Calculated properties

According to HSE06//r2SCAN+rVV10, the removal of one surface atom as H2O(g) on rearranged clean β-Ga₂O₃(010) + 10.2 H(ads) per nm² (1.37 nm^2 surface supercell) (remark: not checked against measurements; a rebuilt layer, which a real surface needn't reach; an upper bound) has an E_rem, lowest value among the sites found, any ligands sourced from the surface of 1.63 eV. At the r2SCAN+rVV10 level, the removal of one surface atom as GeBr(g) on initially unpassivated, dimerized germanium (100) in the buckled p(2×2) structure, after adsorbing 3.1 bromine atoms per nm² (1.28 nm^2 surface supercell) (remark: not checked against measurements; an upper bound) shows an E_rem, lowest value among the sites found, any ligands sourced from the surface of 4.47 eV. At the r2SCAN+rVV10 level, the removal of one surface atom as AlH3(g) on initially unpassivated NiAl(110) with hydrogen adsorbed to an areal density of 26.0 atoms/nm² (0.92 nm^2 surface supercell) (remark: not checked against measurements; a rebuilt layer, which a real surface needn't reach; an upper bound) shows an E_rem, lowest value among the sites found, any ligands sourced from the surface of 1.68 eV. According to rev-vdW-DF2//r2SCAN+rVV10, the removal of one surface atom as TiF4(g) on TiN(100), starting from the clean surface, with 5.6 N per nm² each exchanged for 3 F (0.71 nm^2 surface supercell) (remark: not checked against measurements; a rebuilt layer, which a real surface needn't reach; an upper bound) has an E_rem, lowest value among the sites found, any ligands sourced from the surface of 1.75 eV. At the rev-vdW-DF2//r2SCAN+rVV10 level, the removal of one surface atom as SiBr(g) on silicon (110), monolayer hydrogen-terminated (one H per top Si atom), after 7.2 H per nm² are replaced by bromine (1.25 nm^2 surface supercell) (remark: not checked against measurements; a rebuilt layer, which a real surface needn't reach; an upper bound) shows an E_rem, lowest value among the sites found, any ligands sourced from the surface of 5.22 eV. According to HSE06//r2SCAN+rVV10, the removal of one surface atom as H2O(g) on α-quartz SiO₂(0001) with an initial geminal silanol density of 9.7 OH nm⁻², following HCl adsorption at 4.2 nm⁻² (1.44 nm^2 surface supercell) (remark: not checked against measurements; an upper bound) has an E_rem, lowest value among the sites found, any ligands sourced from the surface of 0.86 eV. At the rev-vdW-DF2//r2SCAN+rVV10 level, the removal of one surface atom as SiCl(g) on initially bare Si0.5Ge0.5(100), with buckled dimers (p(2×2)), after adsorbing 0.8 HCl per nm² (1.23 nm^2 surface supercell) (remark: not checked against measurements; an upper bound; one random arrangement of the alloy) shows an E_rem, lowest value among the sites found, any ligands sourced from the surface of 5.01 eV. According to r2SCAN+rVV10, the removal of one surface atom as GaF(g) on initially bare GaAs(110), after adsorbing 0.7 HF per nm² (1.35 nm² cell) (remark: not checked against measurements; an upper bound) has an E_rem, lowest value among the sites found, any ligands sourced from the surface of 2.72 eV.